According to HSE06, a (001)-oriented CsBa2Cr2F11 surface (space group I4/mmm) (Cr termination above 4 F, from the bulk band edges) has an electron affinity of 2.0 eV.